First-principles data

TaVAl in Imma by r2SCAN → net magnetic moment μ 0.0 Bohr magnetons per atom
TiCuNaS₃ in #62 by r2SCAN → net magnetic moment μ 0.0 Bohr magnetons per atom
ScBiO₄ in #13 by r2SCAN → net magnetic moment μ 0.0 Bohr magnetons per atom
Sn₂Co₂Th in #129 by r2SCAN → net magnetic moment μ 0.0 Bohr magnetons per atom
MoCu₆O₈ in #148 by r2SCAN+U+rVV10 → net magnetic moment μ 0.0 Bohr magnetons per atom
AlNaSe₂ in #140 by r2SCAN → net magnetic moment μ 0.0 Bohr magnetons per atom
LaAsS₃ in #33 by r2SCAN → net magnetic moment μ 0.0 Bohr magnetons per atom
BeCu₂GeS₄ in #121 by r2SCAN → net magnetic moment μ 0.0 Bohr magnetons per atom
MgLiRbS₂ in #119 by r2SCAN → net magnetic moment μ 0.0 Bohr magnetons per atom
MgSnP2 in I-42d by r2SCAN+rVV10 → net magnetic moment μ 0.0 Bohr magnetons per atom
GaNi₂Ge₃ in #20 by r2SCAN → net magnetic moment μ 0.0 Bohr magnetons per atom
W2TeSe3 in P3m1 by r2SCAN+rVV10 → net magnetic moment μ 0.0 Bohr magnetons per atom
In₂Hg₃S₆ in #146 by r2SCAN+rVV10 → net magnetic moment μ 0.0 Bohr magnetons per atom
B3 AgF by r2SCAN → net magnetic moment μ 0.0 Bohr magnetons per atom
KNOF₂ in #62 by r2SCAN → net magnetic moment μ 0.0 Bohr magnetons per atom
ClF₅ in #36 by r2SCAN+rVV10 → net magnetic moment μ 0.0 Bohr magnetons per atom
MgAs₂O₆ in #162 by r2SCAN → net magnetic moment μ 0.0 Bohr magnetons per atom
Zn3BeTe4 in P-43m by r2SCAN → net magnetic moment μ 0.0 Bohr magnetons per atom
NiYSi in #62 by r2SCAN → net magnetic moment μ 0.0 Bohr magnetons per atom
VMn in Pm-3m by r2SCAN → net magnetic moment μ 0.1 Bohr magnetons per atom
BeHgTe₂ in #122 by r2SCAN → net magnetic moment μ 0.0 Bohr magnetons per atom
HfSc in #187 by r2SCAN (remark: the magnetic order is undecided) → net magnetic moment μ 0.1 Bohr magnetons per atom
Li2SnSe3 in Cc by r2SCAN → net magnetic moment μ 0.0 Bohr magnetons per atom
Ta₅B₆ in #65 by r2SCAN → net magnetic moment μ 0.0 Bohr magnetons per atom
NaLa(CO3)2 in Pmc21 by r2SCAN+rVV10 → net magnetic moment μ 0.0 Bohr magnetons per atom
Mn7(PO4)6 in P-1 by r2SCAN+U (remark: the magnetic order is undecided) → net magnetic moment μ 0.6 Bohr magnetons per atom
Ir₂Y₂Si in #15 by r2SCAN → net magnetic moment μ 0.0 Bohr magnetons per atom
InBa₂SbO₆ in #225 by r2SCAN → net magnetic moment μ 0.0 Bohr magnetons per atom
GaCdSbS in #25 by r2SCAN → net magnetic moment μ 0.0 Bohr magnetons per atom
CaIn3 in Pm-3m by r2SCAN → net magnetic moment μ 0.0 Bohr magnetons per atom
NaLiFe2Sn4O12 in C2 by r2SCAN+U → net magnetic moment μ 0.0 Bohr magnetons per atom
Ta₃SiC in #63 by r2SCAN → net magnetic moment μ 0.0 Bohr magnetons per atom